Computed values

According to DFT-LDA, Mg3SSe2 in P3m1 (remark: doubtful: the cell isn't fully relaxed) has a volume of 24.7 Å³/atom.

According to DFT (PBE), α-quartz SiO2 in P3_121 has a density of 2.488 g/cm³, a mean distance to the nearest neighbour of 1.626 Å, a lattice constant a of 5.021 Å, a lattice constant c of 5.510 Å and a shortest distance from Si to another atom of 1.626 Å. As measured, it has a density of 2.6 g/cm³ (quartz, 293 K) and a = 4.914, c = 5.406 Å (low quartz, 298 K, synthetic, containing Li and Al in solid solution).

According to DFT (r2SCAN), FeSiAs in F-43m has a volume of 13.8 Å³/atom.

At the EAM (force field) level, Re in P6_3/mmc (+3% axial strain along [0001] at fixed cross-section) shows an energy relative to the unstrained cell of 27.24 meV/atom and a uniaxial stress, positive in tension of 19.42 GPa.